DFT results

r²SCAN gives a 2D form of HfPt₃Se₄Te₄ (P3m1) (2 layers) (remark: doubtful) an ionization energy of 5.65 eV.